DFT results

Q: What does GAM give for HfZr₂Ni₄Ge₂Si₂ [#71]?
A: The enthalpy of formation is -0.9 eV atom⁻¹.

Q: What does r2SCAN meta-GGA give for V₅GaAl₂ [#139]?
A: The enthalpy of formation is -0.2 eV atom⁻¹.

Task: estimate the MACE-MPA-0 (machine-learned potential) result for MgGa5O8 [F-43m].
Answer: enthalpy of formation -2.1 eV atom⁻¹

Q: What does MACE-MPA-0 (machine-learned potential) give for InGaB₂As₃Sb [#1]?
A: The enthalpy of formation is 0.1 eV atom⁻¹.

Task: estimate the DFT (PBEsol) result for ScV3Ir12 [Im-3m].
Answer: enthalpy of formation -0.5 eV atom⁻¹

Q: What does r2SCAN meta-GGA give for Ta₂Sn [#139]?
A: The enthalpy of formation is 0.0 eV atom⁻¹.

Q: What does MS-B86bl give for ZrTa2Ge6 [C222] (remark: doubtful: it includes the strain energy of another functional's geometry)?
A: The enthalpy of formation is -0.4 eV atom⁻¹.

Task: estimate the AM05 result for Sr4MoWO8 [Cmmm] (remark: doubtful).
Answer: enthalpy of formation -2.6 eV atom⁻¹

Task: estimate the DFT (PBEsol) result for Ba₂SrGa [#123].
Answer: enthalpy of formation -0.2 eV atom⁻¹

Q: What does MACE-MPA-0 (machine-learned potential) give for La₄Ti₃O₁₂ [#148]?
A: The enthalpy of formation is -3.5 eV atom⁻¹.

Task: estimate the DFT (PBEsol) result for KGeF₂Cl [#11].
Answer: enthalpy of formation -2.1 eV atom⁻¹

Q: What does WC give for Mg₇In₂ [#162]?
A: The enthalpy of formation is -0.1 eV atom⁻¹.

Task: estimate the r²SCAN+rVV10 result for La₂NiSb [#62].
Answer: enthalpy of formation -0.9 eV atom⁻¹

Task: estimate the DFT (PBEsol) result for PdGe₃P₂ [#1].
Answer: enthalpy of formation -0.2 eV atom⁻¹

Task: estimate the r²SCAN+rVV10 result for ScZrRu2 [Fm-3m] (remark: doubtful: it includes the strain energy of another functional's geometry).
Answer: enthalpy of formation -0.7 eV atom⁻¹

Q: What does PET-OMAD-S (machine-learned potential) give for Mo₈Ru [#139]?
A: The enthalpy of formation is 0.1 eV atom⁻¹.